{"formula": "SiO2-covered Si(001)", "case": "Si atom (bonded to 3 O at 1.60 to 1.61 Å and 1 Cl at 2.02 Å; bonded to the added Cl; 3.8 Å into the amorphous SiO2 from the interface) at an O dangling bond (backed by one Si) with Cl in place of the O (charge 0; 4.0 Å into the amorphous SiO2 from the interface) in a stack", "xc": "r2SCAN ΔSCF on HSE06 geometries", "remark": "atoms' shifts narrowly missed their lab check; one small model of the interface; the frozen core made Si's shifts 12% too large in test molecules; includes this model's interface dipole", "core-level Si 2p binding-energy shift (relative to the mean line inside the Si without the defect) [eV]": 4.15}